Simulation summary

Compound & Space group & Case & experiment & Method & Remark & Result \\
\hline
PbSn2Ca3Te6 & C2/m, #12 & +0.5% (001) biaxial strain & - & PBEsol & - & energy relative to the unstrained structure 0.427 meV/atom; mean biaxial stress (tension positive) 0.429 GPa \\
ordered Cd0.4Zn0.6S0.4Te0.6 & R3m, #160 & - & - & N12 & - & calculated band-gap energy 0.26 eV \\
Zn2Ag2Y & I4/mmm, #139 & (110) biaxial strain, ε∥ = +2.4%, ε⊥ = 0 & - & HSEsol & - & density of electronic states g(E) within roughly 0.2 eV on either side of the Fermi level 0.450 states/eV per atom; energy relative to the unstrained structure 13.19 meV/atom; mean biaxial stress (tension positive) 4.312 GPa \\
Al2BP3 & P3m1, #156 & external pressure of 1.5 GPa & - & PBEsol & - & calculated direct gap Eg,dir 1.241 eV \\
Ag5Ti & P4/mmm, #123 & in the HfAg5 lattice & - & HSE06 & - & magnetic moment per atom 0.24 μB per atom \\
HfTiMoPd & P4mm & - & - & vdW-DF3-opt2 & - & density of electronic states g(E) within roughly 0.2 eV on either side of the Fermi level 0.653 states/eV per atom; mean Fermi velocity ⟨vF⟩ 3.645 10⁵ m/s \\
Cu2MgSiS4 & I-42m, #121 & - & - & PBEsol & - & elastic constant C13 69.30 GPa; elastic constant C33 101.8 GPa; elastic constant C44 40.93 GPa; ν (Hill average) 0.340; longitudinal wave velocity of the polycrystalline aggregate 5.960 km/s; transverse elastic wave velocity in the polycrystal 2.935 km/s \\
ZnCuPt2 & Fm-3m, #225 & - & - & HSEsol & - & density of electronic states g(E) within roughly 0.2 eV on either side of the Fermi level 0.120 states/eV per atom \\
NiAs-type BaO & P63/mmc, #194 & -2% (10-10) biaxial strain & unstrained BaO (cubic, Fm-3m): density 5.992 g/cm³ (single crystal, 298 K) & r2SCAN & - & cell parameter along the c axis 6.483 Å; density 6.342 g/cm^3; average nearest-neighbor distance ⟨dNN⟩ 2.702 Å; distance from oxygen to the closest atom in its first coordination shell 2.702 Å; longest O bond length in the first coordination shell 2.754 Å; perpendicular strain ε⊥ along the (10-10) normal 1.834 % \\
MgSiN2 & R-3m & - & - & vdW-DF2 & - & E_f -0.55 eV/atom \\
AlGaPbO4 & P4/nbm, #125 & - & - & r2SCAN & - & minimum optical phonon frequency ω_min at the Γ point (imaginary modes negative) -68.43 cm⁻¹ \\
V2W2CN & I-4m2 & - & - & SevenNet-l3i5 (machine-learned potential) & - & minimum optical phonon frequency ω_min at the Γ point (imaginary modes negative) 78.28 cm⁻¹ \\
ordered Pt5Sn0.5Ge0.5 & P-1, #2 & - & - & r2SCAN & - & mean Sn–neighbor distance (12 nearest neighbors) 2.822 Å \\
Sc3S2 & R-3m, #166 & -1.2% axial strain in the [0001] direction & - & PBEsol & - & density of electronic states g(E) within roughly 0.2 eV on either side of the Fermi level 0.945 states/eV per atom; intraband plasma frequency ωp (isotropic average) 2.324 eV; intraband plasma frequency ωp (E ∥ ab) 2.158 eV; intraband plasma energy for polarisation parallel to the c axis 2.626 eV; directionally averaged resistivity–mean free path product 20.41 10⁻¹⁶ Ω m²; bulk resistivity × MFP, basal plane 22.05 10⁻¹⁶ Ω m² \\
AlGa3TeSe2S & Pm & - & - & rVV10 & - & E_f -0.57 eV/atom \\
CaRuCu2 & R3m & - & - & PET-OMat-S (machine-learned potential) & without LO-TO splitting & highest phonon wavenumber at q = 0 (without LO–TO splitting) 243 cm⁻¹ \\